Compound, Case, Method, Remark, Result
zinc blende GaN with B on 4.17% of the cation sites, "stress-free, one quasi-random Ga46B2N48 cell", HSE06 on r2SCAN+rVV10 geometries, this method missed its lab check, calculated band gap (counting any defect levels) 3.2 eV
"perovskite CaTiO3:Mg,La (1 Mg_Ti + 2 La_Ca per 8 f.u.)", "stress-free P1 structure, lowest-energy arrangement identified", LDA, not checked against measurements, calculated band gap 2.2 eV
wurtzite-structure AlN containing 16.7 at.% calcium and 16.7 at.% hafnium relative to total cations, "(0001) film, biaxial strain ε = -3%, one quasi-random cation arrangement in an Al32Ca8Hf8N48 cell", r2SCAN+rVV10, the same calculation in HSE06 missed its lab check, calculated band gap (counting any defect levels) 2.2 eV
"co-substituted orthorhombic HfO2 (space group Pbcn, No. 60) with 3.12% Al occupancy of the cation sites and 1.56% F occupancy of the anion sites", "fully relaxed, single Hf31AlO63F SQS", HSE06 on r2SCAN+rVV10 geometries, not checked against measurements, calculated band gap (counting any defect levels) 6.4 eV
brookite TiO2 with 2 Sr for Ti and 2 O vacancies in 8 formula units, "lowest arrangement found, stress-free, space group P21", HSE06 on r2SCAN+rVV10 geometries, not checked against measurements; the brookite cell is probably only metastable; the brookite cell is partly reconstructed; the brookite cell's phonons weren't tested, calculated band gap 4.5 eV
t-Hf0.5Zr0.5O2 (space group P42/nmc) co-doped with 6.25% Y and 6.25% Sc on cation sites plus 3.12% compensating V_O per O site, "fully relaxed, single Hf14Zr14Y2Sc2O62 SQS", HSE06, "not checked against measurements; the tetragonal cell is distorted, and is tetragonal only on average", calculated band gap (counting any defect levels) 5.7 eV
"magnesium-doped ZrO2 in the polar Pca2_1 phase, Mg on 3.12% of cation sites with compensating V_O on 1.56% of O sites", "epitaxially strained to the (111) plane of the polar phase at -1% biaxial strain, in its own lowest-energy orientation, single Zr31MgO63 SQS", r2SCAN+rVV10, not checked against measurements, calculated band gap (counting any defect levels) 4.0 eV
perovskite-structured CaHfO3, "(110) film, 0% epitaxial strain, P-1 structure", DD-PBE0 on r2SCAN+rVV10 geometries, not checked against measurements, calculated band gap 6.6 eV
zinc blende Zn0.67Mg0.33O with Sr on 8.33% of the cation sites, "stress-free, one quasi-random Zn28Mg16Sr4O48 cell", r2SCAN+rVV10, the same calculation in HSE06 missed its lab check, calculated band gap (counting any defect levels) 2.0 eV
"In,Ta-codoped polar orthorhombic ZrO2 (Pca2₁) with 6.25% In and 6.25% Ta on the cation sites", "zero pressure, single Zr28In2Ta2O64 SQS realization, lowest switching path found with all atoms free to move independently, 32 f.u.", HSE06 on r2SCAN+rVV10 geometries, -, calculated band gap (at the transition state) 5.5 eV
anatase TiO2 supercell of 8 formula units with 2 Ta substituting for Ti and 2 N for O, "stress-free P2221 structure, lowest-energy arrangement identified", HSE06 on r2SCAN+rVV10 geometries, not checked against measurements, calculated band gap 2.4 eV
polar Pca2₁ HfO2 with cation-site Ta and anion-site N fractions of 12.5% and 6.25% respectively, "fully relaxed, single Hf28Ta4O60N4 SQS", HSE06 on r2SCAN+rVV10 geometries, not checked against measurements, calculated band gap (counting any defect levels) 4.5 eV
Pca2₁ ZrO2 with 6.25% Si on the cation sites, "ε = -1% (biaxial), (001) film, Zr30Si2O64 SQS supercell, uniform P reversal, oxygen moving across the cation planes via a Pbcm structure", HSE06 on r2SCAN+rVV10 geometries, -, calculated band gap (at the transition state) 5.5 eV
wz-Al0.67Sc0.33N with a cation-site Ga concentration of 16.7%, "(0001) film, biaxial strain ε = -3%, one quasi-random cation arrangement in an Al24Sc16Ga8N48 cell", r2SCAN+rVV10, the same calculation in HSE06 missed its lab check, calculated band gap (counting any defect levels) 3.9 eV
180° ferroelectric domain wall lying in the (10-10) plane of wurtzite AgI, "zigzag-type domain wall, IDB* configuration, strained biaxially by +3% transverse to the polar axis", r2SCAN+rVV10, not checked against measurements; small changes of the gap are unreliable, "calculated band gap (of a single domain, on the supercell's k-mesh) 1.8 eV; calculated band gap (with the walls, on the supercell's k-mesh) 1.8 eV; valence band edge relative to a single domain's -0.03 eV; conduction band edge relative to a single domain's -0.06 eV"
non-polar Pbcn phase of HfO2 with 3.12% of the cations replaced by Ba and 1.56% of the O sites vacant for charge compensation, "epitaxially strained to the (001) plane of the polar phase at -3% biaxial strain, in its own lowest-energy orientation, single Hf31BaO63 SQS", r2SCAN+rVV10, not checked against measurements, calculated band gap (counting any defect levels) 4.6 eV